Computed values

Q: What does DFT-PBEsol give for the (100) surface of WPd3 (Pmmn) (9.0 Å film)?
A: The electron work function is 5.18 eV.

Q: What does PBEsol+DMFT give for the MnGaSi(110) surface (I4/mmm) (slab thickness = 8.3 Å)?
A: The largest long-lived d-shell local moment in the paramagnetic state is 2.608 μ_B and the largest instantaneous d-shell magnetic moment is 2.979 μ_B.

Task: estimate the DFT-PBEsol result for CoPtNi₅ (R3m).
Answer: near-Fermi-level density of states (DOS, window half-width ≈ 0.2 eV) 1.454 states/eV per atom, spin polarization around the Fermi energy -75.48 % and largest local spin magnetic moment μ_spin 1.756 μ_B

Task: estimate the DFT-r2SCAN result for the point defect K_Sr in BaSrMgTaO₆ (F-43m) (1 out of 4).
Answer: a 8.118 Å, average bond length at the dopant site (12 nearest neighbors) 2.946 Å and volumetric strain based on volume per atom 0.470 %

Task: estimate the PBEsol+U result for α-AgGaO₂ (R-3m).
Answer: calculated max. energy gap near EF 0.620 eV and calculated E_gap (HOMO-LUMO) 0.620 eV
Experiment gives it a band gap of 2.38 eV (α, delafossite).

Q: What does DFT-HSE06 give for the point defect V_Mo⁰ (site 3 of 3) in NbMo₅PtAg (Pmm2) (supercell size: 32 atoms, reference: pure elements) (remark: doubtful: it includes the strain energy of another functional's geometry)?
A: The formation enthalpy is 1.84 eV.

Q: What does r2SCAN+SOC give for SrRh2SiGe (P4/nmm) (remark: doubtful)?
A: The near-Fermi-level density of states (DOS, window half-width ≈ 0.2 eV) is 0.512 states/eV per atom.

Q: What does SCAN+rVV10 give for the point defect Ge_N in Al₂NP (P-4m2) (1 out of 8)?
A: The near-Fermi-level density of states (DOS, window half-width ≈ 0.4 eV) is 0.094 states/eV per atom.

Task: estimate the DFT-HSE06 result for the point defect Inᵢ⁰ in In₂Ga₂BAs₅ (Cm) (50-atom host supercell) (remark: doubtful: a hybrid seldom loses a moment, so this one has probably kept a false state from its start).
Answer: calculated max. energy gap near EF 0.675 eV, calculated E_gap (HOMO-LUMO) 0.000 eV, cell spin magnetic moment 0.000 μ_B and largest local spin magnetic moment μ_spin 0.000 μ_B

Task: estimate the r2SCAN+SOC result for a neutral Au vacancy (site 2 of 4) in YTiAu6 (Pmm2) (32-atom cell).
Answer: near-Fermi-level density of states (DOS, window half-width ≈ 0.4 eV) 0.496 states/eV per atom

Task: estimate the TM result for the WRhPt(110) surface (Imm2) (slab thickness = 8.9 Å).
Answer: near-Fermi-level density of states (DOS, window half-width ≈ 0.2 eV) 0.912 states/eV per atom

Q: What does PET-OMat-S (machine-learned potential) give for the Ti₅Co₃Al₂(101) surface (P4/mmm) (slab thickness = 11.3 Å)?
A: The E_surf is 1.99 J/m^2.